First-principles data

Q: What does GGA-PBEsol give for interstitial Cl in RuSi in Pm-3m (remark: not checked against measurements; may not be converged with the cell's size)?
A: The formation energy relative to that of Cl's most stable site (extreme Ru-rich limit, where a native defect costs no energy) is 5.21 eV, the formation energy relative to that of Cl's most stable site (extreme Si-rich limit, where a native defect costs no energy) is 4.82 eV and the formation energy relative to that of Cl's most stable site (chemical potentials midway between their two extremes) is 4.43 eV.

Task: estimate the RPBE result for off-center Cl on Mo's site in monoclinic Al8Mo3 in C2/m (2a sublattice of Mo, cell setting with β = 101°) (remark: not checked against measurements).
Answer: formation energy relative to that of Cl's most stable site (extreme Al-rich limit, where a native defect costs no energy) 0.27 eV, formation energy relative to that of Cl's most stable site (extreme Mo-rich limit, where a native defect costs no energy) 1.17 eV and formation energy relative to that of Cl's most stable site (chemical potentials midway between their two extremes) 0.27 eV

Q: What does r²SCAN give for Cl on Sc's site in Al3Sc in Pm-3m (remark: not checked against measurements)?
A: The formation energy relative to that of Cl's most stable site (extreme Al-rich limit, where a native defect costs no energy) is 0.00 eV, the formation energy relative to that of Cl's most stable site (extreme Sc-rich limit, where a native defect costs no energy) is 2.69 eV and the formation energy relative to that of Cl's most stable site (chemical potentials midway between their two extremes) is 0.96 eV.

Task: estimate the RPBE result for a Cl_i center in tetragonal Al4Ca in I4/mmm (remark: not checked against measurements; a host atom left its site as it relaxed; may depend on the cell's size).
Answer: formation energy relative to that of Cl's most stable site (extreme Al-rich limit, where a native defect costs no energy) 1.26 eV, formation energy relative to that of Cl's most stable site (extreme Ca-rich limit, where a native defect costs no energy) 1.30 eV and formation energy relative to that of Cl's most stable site (chemical potentials midway between their two extremes) 0.98 eV

Q: What does GGA-PBEsol give for Cl on Al's site in Al3Ti in I4/mmm (the 4d Al site, D022 structure) (remark: not checked against measurements)?
A: The formation energy relative to that of Cl's most stable site (extreme Al-rich limit, where a native defect costs no energy) is 0.89 eV, the formation energy relative to that of Cl's most stable site (extreme Ti-rich limit, where a native defect costs no energy) is 0.47 eV and the formation energy relative to that of Cl's most stable site (chemical potentials midway between their two extremes) is 0.47 eV.

Task: estimate the GGA-PBEsol result for a Cl substitutional on Al in Mo3Al in Pm-3n (remark: not checked against measurements).
Answer: formation energy relative to that of Cl's most stable site (extreme Mo-rich limit, where a native defect costs no energy) 0.00 eV, formation energy relative to that of Cl's most stable site (extreme Al-rich limit, where a native defect costs no energy) 1.49 eV and formation energy relative to that of Cl's most stable site (chemical potentials midway between their two extremes) 0.13 eV

Task: estimate the GGA-PBEsol result for interstitial Cl in ScAl in Pm-3m (remark: not checked against measurements).
Answer: formation energy relative to that of Cl's most stable site (extreme Sc-rich limit, where a native defect costs no energy) 1.47 eV, formation energy relative to that of Cl's most stable site (extreme Al-rich limit, where a native defect costs no energy) 0.54 eV and formation energy relative to that of Cl's most stable site (chemical potentials midway between their two extremes) 0.99 eV

Q: What does GGA-PBEsol give for a Cl_i center in cubic Al2Sc in Fd-3m (remark: not checked against measurements)?
A: The formation energy relative to that of Cl's most stable site (extreme Al-rich limit, where a native defect costs no energy) is 1.44 eV, the formation energy relative to that of Cl's most stable site (extreme Sc-rich limit, where a native defect costs no energy) is 1.37 eV and the formation energy relative to that of Cl's most stable site (chemical potentials midway between their two extremes) is 0.89 eV.